DFT results

According to PET-OMat-S (machine-learned potential), ordered Sc0.5In0.25Ga0.25N (Amm2) (ε_[100] = -2.4%, uniaxial) has a volume of 14 Å3/atom.

According to PET-OMAD-S (machine-learned potential), CdP2Si chalcopyrite (external pressure of 2 GPa) has a volume of 20 Å3/atom.

According to rVV10, Bi2Te3-type In2Te3 (R-3m) (uniaxially strained by +4.5% along [11-20], zero transverse strain) has a computed energy band gap of 0.0 eV. In the lab, unstrained In2Te3 (α, F-43m) shows a band gap of 1.1 eV (298 K).

At the GGA-PBEsol level, AgKO (P4/nmm) (remark: doubtful: the cell is unstable against strain in DFT) shows an elastic modulus C11 of -65.02 GPa, an elastic modulus C12 of 204.5 GPa, an elastic modulus C13 of 36.58 GPa, an elastic modulus C33 of 75.37 GPa and an elastic modulus C44 of 16.47 GPa.

At the PET-OMat-S (machine-learned potential) level, CoZn3 (I4/mmm) shows an E_f of 0.0 eV atom⁻¹.

According to GGA-PBEsol, F6PbTi (Fm-3m) (ε_[001] = -1.5%, uniaxial) has a volume of 20 Å3/atom.

According to rMS-RPBEl, PdRuSc2 (P4/mmm) has a volume of 17 Å3/atom.

According to r²SCAN, MnGa4 (Im-3m) (+2% biaxial strain in the (111) plane) has a total magnetic moment per atom of 0.0 μ_B/atom.

According to r²SCAN, Ba2LaO6Ta (R-3) (-2% (0001) biaxial strain) has a volume of 16 Å3/atom.

According to r²SCAN, Ta3NbAs4O4 (P1) has a DOS within ~0.4 eV of E_F of 0.338 states/eV per atom.

According to SevenNet-l3i5 (machine-learned potential), ScNb3Zr2 (P-62m) has an E_f of 0.2 eV atom⁻¹.

At the MACE-MPA-0 (machine-learned potential) level, CuPd2Sn4 (R-3m) shows a volume of 22 Å3/atom.

According to SevenNet-0 (machine-learned potential), Ni3Si2Sr (P6/mmm) has an E_f of -0.5 eV atom⁻¹.

According to GW (G0W0 from HSE06), AgAuRb2Se2 (C2/m) has a computed smallest direct gap of 3.123 eV.

According to PET-OMat-S (machine-learned potential), Ba2S2Te2Zr (I4/mmm) has a lowest optical phonon frequency at Γ (imaginary shown as negative) of 47.40 cm⁻¹.

At the MACE-MPA-0 (machine-learned potential) level, ordered Zn0.5Hg0.5Se0.25Te0.75 (P3m1) shows an arithmetic mean of the Voigt and Reuss shear moduli of 16.33 GPa, a Young's modulus E in the Hill approximation of 43.25 GPa, an elastic modulus C11 of 63.90 GPa, an elastic modulus C12 of 33.65 GPa, an elastic modulus C13 of 24.82 GPa and an elastic modulus C33 of 73.88 GPa.

At the SOGGA11 level, CuGaMg2Sr (I4mm) shows a DOS within ~0.2 eV of E_F of 0.671 states/eV per atom.

According to LDA, GeMg2N4Pb (Pmn2_1) has a conduction-band effective mass of 0.14 mₑ.

At the HSE level, AlGa2K3O6 (C2/m) shows a computed energy band gap of 5.3 eV.

According to r²SCAN, C3Ti2V (P-3m1) has a volume of 10 Å3/atom.

According to PET-MAD-S 1.6 (machine-learned potential), CsNbS2 (P-6m2) has an elastic modulus C44 of 34.27 GPa, a ν_VRH of 0.253, a longitudinal sound speed in the polycrystalline material of 5.045 km s⁻¹, a v_t (polycrystal) of 2.900 km s⁻¹ and a Θ_D (elastic) of 339.1 K.

At the GGA-PBEsol level, Be3Te4Zn (P-43m) shows a lowest optical phonon frequency at Γ (imaginary shown as negative) of 75.45 cm⁻¹.

At the r²SCAN level, RuNiP (F-43m) shows a volume of 13 Å3/atom.

According to r²SCAN, Al2CS (I-42d) (remark: doubtful) has a harmonic mean of the directional hole effective masses of 0.519 mₑ.